DFT results

HSE06 predicts that BaAg2PtAu (space group I4mm) has a near-Fermi-level density of states (DOS, window half-width ≈ 0.2 eV) of 0.268 states/eV per atom.